Simulation summary

Within HSE, ordered Hf<sub>0.5</sub>Zr<sub>1.5</sub>Pd (P4mm, tetragonal) is found to have a calculated band gap of 0.00 eV.

Al<sub>4</sub>GaInN<sub>6</sub> (Cm, monoclinic) was studied in GGA-PBEsol, where its mean electron mass equals 0.25 electron masses.

Within HSE12, PtF<sub>2</sub>Br<sub>2</sub> (Cmmm, orthorhombic) is found to have a calculated smallest direct gap of 2.076 eV.

Within PET-OMAD-S (machine-learned potential), 2H-SiC (P63mc) (started as wurtzite) is found to have a shear modulus (Hill average) of 186.2 GPa, a Young's modulus (Hill average) of 432.3 GPa, an elastic constant C11 of 490.2 GPa, an elastic constant C12 of 112.8 GPa, an elastic constant C13 of 39.13 GPa and an elastic constant C33 of 551.2 GPa. In the lab, SiC (phase not stated) shows a shear modulus of 169 GPa (296 K, listed among synthetic fibers). In the lab, SiC (α, P63mc) shows a Young's modulus of 400 GPa (ceramic, sintered).

Within GGA-PBEsol, ordered Sn<sub>0.25</sub>Ge<sub>0.25</sub>Si<sub>0.5</sub>O<sub>2</sub> (C2/m, monoclinic) is found to have a mean electron mass of 0.30 electron masses.

CaAuCuSi2 (I-4m2) was studied in MACE-MPA-0 (machine-learned potential), where its bulk modulus equals 92 GPa.

Within GGA-PBEsol, Zr3ScCd4 (I4mm) is found to have a lowest optical phonon at the zone centre (negative if imaginary) of 86.03 cm⁻¹.

V<sub>2</sub>BaP<sub>2</sub> (I4/mmm, tetragonal) was studied in PET-OMat-S (machine-learned potential), where its energy of formation equals -0.85 eV per atom.

ZnMg<sub>2</sub>O<sub>3</sub> (I4/mmm, tetragonal) (ε_[001] = -1.6%, uniaxial) was studied in PET-OMat-S+D3(BJ) (machine-learned potential), where its volume equals 9.5 Å³ per atom.

Within HSE, Zn<sub>2</sub>SrSi<sub>2</sub>N (Fmmm, orthorhombic) is found to have a volume of 17.4 Å³ per atom.

Ca2YAgSe4 (P2/m) was studied in rev-vdW-DF2, where its hole mass (harmonic mean over directions) equals 0.527 m_e.

Within HSE, TiSiC<sub>2</sub> (P-4m2, tetragonal) is found to have a calculated smallest direct gap of 1.636 eV.

Within GGA-PBEsol, ordered Mg<sub>0.5</sub>Zn<sub>0.5</sub>Sr (Fm-3m, cubic) is found to have a bulk modulus of 24 GPa.

Within optB88-vdW, Rh<sub>6</sub>AlHf<sub>2</sub>Sc<sub>3</sub> (Immm, orthorhombic) (remark: doubtful: it includes the strain energy of another functional's geometry) is found to have an energy of formation of -1.01 eV per atom.

OsTiTe (F-43m, cubic) was studied in DD-r2SCANH, where its calculated smallest direct gap equals 1.089 eV.

Mg2Al2S3Te2 (P-3m1) was studied in rVV10 (remark: without LO-TO splitting), where its top optical phonon equals 538 cm⁻¹.